{"formula": "gas-phase dissociative electron attachment e⁻ + (CH2SiCl2)2 → C2H3Cl4Si2 (SMILES Cl[Si]1(Cl)[CH][Si](Cl)(Cl)C1) + H⁻", "case": "parent molecule: 1,1,3,3-tetrachloro-1,3-disilacyclobutane", "xc": "CCSD(T)//ωB97X-D3(BJ)", "remark": "not checked against measurements", "Eth (thermochemical, 0 K) [eV]": 3.51}